First-principles data

KRbAl2Ge2O8 (space group P3), +2% biaxial strain in the (0001) plane | DFT (r2SCAN) | strain energy per atom 3.755 meV atom⁻¹ | half-trace of the in-plane stress tensor (compression negative) 2.140 GPa
Mg6CdZnO8 (space group P2/m), (010) plane strained biaxially by +1.5% | vdW-DF-C09 | strain energy per atom 4.741 meV atom⁻¹ | half-trace of the in-plane stress tensor (compression negative) 4.899 GPa
A15 Nb3Sb, +1.6% [001] uniaxial strain, lateral dimensions fixed | DFT (PBE) | strain energy per atom 4.302 meV atom⁻¹ | σ (uniaxial, tension positive) 4.763 GPa
berndtite (SnS2) (space group P-3m1), (0001) plane strained biaxially by -0.8% | PET-OMAD-S+D3(BJ) (machine-learned potential) | strain energy per atom 1.229 meV atom⁻¹ | half-trace of the in-plane stress tensor (compression negative) -1.151 GPa
layered alpha-LiAlO2, +1% [0001] uniaxial strain, lateral dimensions fixed | PET-OMat-S (machine-learned potential) (remark: doubtful: a control may not isolate what it is meant to, or may not be quite as described) | strain energy per atom 0.614 meV atom⁻¹ | σ (uniaxial, tension positive) 2.420 GPa
InGa2As3 (space group I-4m2), (001) plane strained biaxially by +1.2% | PET-OMAD-S (machine-learned potential) | strain energy per atom 1.742 meV atom⁻¹ | half-trace of the in-plane stress tensor (compression negative) 0.966 GPa
SnGeSi6 (space group R3m), +1.2% biaxial strain in the (0001) plane | GFN1-xTB (tight binding) | strain energy per atom 3.114 meV atom⁻¹ | half-trace of the in-plane stress tensor (compression negative) 1.805 GPa
cubic perovskite BaTiO3, under +5.4% shear between [001] and [110] | CHGNet 0.3.0 (machine-learned potential) | strain energy per atom 11.31 meV atom⁻¹ | shearing stress (τ) 5.140 GPa
TaNbRu6 (space group P4/mmm), uniaxially strained by -0.75% along [100] | DFT (PBEsol) (remark: doubtful) | strain energy per atom 0.725 meV atom⁻¹
CdTe, +3.6% [001] uniaxial strain, lateral dimensions fixed | AM05 | strain energy per atom 6.223 meV atom⁻¹ | σ (uniaxial, tension positive) 1.754 GPa
Pb2HfTiO6 (space group Pmm2), (001) plane strained biaxially by -0.8% | MACE-MPA-0 (machine-learned potential) | strain energy per atom 1.000 meV atom⁻¹ | half-trace of the in-plane stress tensor (compression negative) -1.356 GPa
InGa3N4 (space group P-4m2), (001) plane strained biaxially by +2.4% | GFN1-xTB (tight binding) | strain energy per atom 6.346 meV atom⁻¹ | half-trace of the in-plane stress tensor (compression negative) 2.977 GPa
CdZnTe2 (space group R3m), under +3.38% shear between [1-100] and [11-20] | bond-order (force field) | strain energy per atom 1.765 meV atom⁻¹ | shearing stress (τ) 0.548 GPa
cinnabar (HgS) (space group P3_221), (10-10) plane strained biaxially by -1.5% | PET-MAD-S 1.6+D3(BJ) (machine-learned potential) | strain energy per atom 1.524 meV atom⁻¹ | half-trace of the in-plane stress tensor (compression negative) -0.778 GPa
CoTiF6 (space group Fm-3m), (001) plane strained biaxially by -3% | DFT (r2SCAN) (remark: not the ground state; doubtful: the cells may be in different spin or electronic states, so their differences needn't come from the stated change) | strain energy per atom -22.71 meV atom⁻¹
NiO (space group Fm-3m), -1% biaxial strain in the (110) plane | MACE-MPA-0 (machine-learned potential) | strain energy per atom 2.348 meV atom⁻¹ | half-trace of the in-plane stress tensor (compression negative) -3.897 GPa
HfTiO4 (space group C2/m), (001) plane strained biaxially by +4.5% | DFT (PBEsol) | strain energy per atom 53.18 meV atom⁻¹ | half-trace of the in-plane stress tensor (compression negative) 13.20 GPa
wurtzite ZnTe, (0001) plane strained biaxially by +2.4% | bond-order (force field) | strain energy per atom 8.904 meV atom⁻¹ | half-trace of the in-plane stress tensor (compression negative) 2.050 GPa
InAl2As3 (space group C222), +1.6% [010] uniaxial strain, lateral dimensions fixed | MACE-MPA-0+D3(BJ) (machine-learned potential) | strain energy per atom 1.847 meV atom⁻¹ | σ (uniaxial, tension positive) 1.492 GPa
HfZr4NbN6 (space group Cm), (001) plane strained biaxially by +1.5% | PET-MAD-S 1.6 (machine-learned potential) | strain energy per atom 7.530 meV atom⁻¹ | half-trace of the in-plane stress tensor (compression negative) 6.587 GPa
HfTiS2Se2, sheet, -1.6% biaxial strain in its plane | DFT (PBEsol) | strain energy per atom 5.124 meV atom⁻¹ | avg. in-plane σ2D (tension > 0) -1.292 N/m
Ta2TiC3 (space group C2/m), uniaxially strained by -3% along [100] | CHGNet 0.3.0 (machine-learned potential) | strain energy per atom 7.986 meV atom⁻¹ | σ (uniaxial, tension positive) -8.126 GPa
SiC4 (space group R3m), (0001) plane strained biaxially by -2% | MEAM (force field) | strain energy per atom 12.43 meV atom⁻¹ | half-trace of the in-plane stress tensor (compression negative) -14.55 GPa
Bi4AsO4I (space group C2/m), +0.75% uniaxial strain along [001] | SevenNet-0 (machine-learned potential) | strain energy per atom 0.216 meV atom⁻¹ | σ (uniaxial, tension positive) 0.436 GPa